Crystal  Symmetry  Functional  Result
CaMg15  P-6m2, #187  r2SCAN  bulk modulus B 37 GPa
H6Sc2W  Fm-3m, #225  r2SCAN + spin-orbit coupling  valence-band spin splitting 0.00 meV; valence-band spin-splitting strength α_v 0.00 eV Å; CB spin splitting 0.00 meV; conduction band spin splitting parameter α_c 0.00 eV Å
O7PuSi2Yb  C2, #5  r2SCAN+U  E_f -3.40 eV/atom
RbCeSe2  R-3m  r2SCAN+rVV10  DOS effective mass m_d* of the conduction band 20 m0; conduction band effective density of states N_c at 300 K 2.2e+21 per cm³; energy of the next same-spin conduction band above the lowest conduction band 0.00 eV; hole density-of-states effective mass 27 m0; valence-band effective DOS at 300 K 3.4e+21 per cm³; energy separation to the next valence band of the same spin 1.53 eV
WMoB  Fmmm  r2SCAN  mean Bader basin volume V_Bader of W 14.2 Å³; mean Bader basin volume V_Bader of Mo 13.2 Å³; mean Bader basin volume V_Bader of B 9.2 Å³
Ge2Rh3Sc  P63/mmc, #194  r2SCAN  mean Bader basin volume V_Bader of Sc 10.3 Å³; mean Bader basin volume V_Bader of Rh 17.3 Å³; mean Bader basin volume V_Bader of Ge 14.4 Å³
PdAg2Au  P4/mmm  r2SCAN  ρλ product along the least favorable axis 11.8 ×10⁻¹⁶ Ω m²
PtRh2  P-3m1, #164  r2SCAN  mean imaginary dielectric constant ε₂ due to interband transitions at wavelengths of 800 to 2500 nm 74
CsNaTcBr6  P-31c  r2SCAN+rVV10 shifted to the HSE06 gap  ordinary-ray index of refraction at a wavelength of 589 nm 1.97; n_c(589 nm) 1.95
S8TiTlV4  C2/m, #12  r2SCAN  DOS at E_F with SOC 0.09 per eV per atom
PdSc2Se  Cmcm, #63  r2SCAN  mean imaginary dielectric constant ε₂ due to interband transitions at wavelengths of 800 to 2500 nm 18
Ag2Cl6KLi  P1, #1  HSE06  calculated E_gap 0.08 eV
Nb5Ta6Ti  Immm, #71  r2SCAN  average Bader charge of Ti 1.04 e; average Bader charge of Ta -0.20 e; average Bader charge of Nb 0.04 e
PdSb2O4  P4/ncc  r2SCAN  average Bader charge of Pd 0.90 e; average Bader charge of Sb 1.93 e; average Bader charge of O -1.19 e
Cl6PaZn  C2/m, #12  r2SCAN+rVV10  calculated E_gap 1.09 eV
C10H5BrO3  P-1, #2  r2SCAN + spin-orbit coupling  valence-band spin splitting 0.00 meV; valence-band spin-splitting strength α_v 0.00 eV Å; CB spin splitting 0.00 meV; conduction band spin splitting parameter α_c 0.00 eV Å